one Li atom on free-standing pristine monolayer 1H-NbS2 by rev-vdW-DF2 (remark: not checked against measurements) → ΔE‡ for passage through the sheet, relative to the landing site 4.21 eV
Pb/1H-MoS<sub>2</sub> monolayer with one upper-face S monovacancy (one Pb atom, no substrate) by r2SCAN+rVV10 (remark: not checked against measurements; assumes that the spin changes freely) → penetration barrier from above, relative to the landing site 7.94 eV, penetration barrier from below, relative to the landing site 6.10 eV